DFT results

Task: estimate the DFT (PBEsol) result for cubic Na₃AgBr₄ (Pm-3m, No. 221).
Answer: density 4.154 g/cm³, mean distance to the nearest neighbour 2.916 Å, lattice constant a 5.833 Å, mean distance from Ag to its 6 nearest neighbours 2.916 Å and mean distance from Na to its 6 nearest neighbours 2.916 Å